1. P-6m2 NbN(10-10) on P63mc AlN(10-10): r2SCAN+rVV10 with HSE06 band edges (remark: this method failed a lab check: a barrier's change between two metals on one substrate) Schottky barrier to the conduction band 3.73 eV, Schottky barrier to the valence band 1.91 eV
2. silica (SiO2) [R-3m], (0001)-oriented surface: r²SCAN surface energy 0.01 J m⁻² [experimental value: SiO2 (phase not stated): mean surface energy = 0.3 J/m²]